Computed values

MgAu2ZnSn in P3m1, no. 156 / PET-MAD-S 1.6 (machine-learned potential) / shear modulus (VRH average): 16.17 GPa / aggregate Young's modulus Y (VRH): 45.15 GPa / second-order elastic constant C11: 106.5 GPa / second-order elastic constant C12: 56.60 GPa / second-order elastic constant C13: 52.01 GPa / second-order elastic constant C33: 118.1 GPa
NbTaB2 in Pmc21, no. 26 / PET-OMat-S (machine-learned potential) / V/N: 11.5 Å3/atom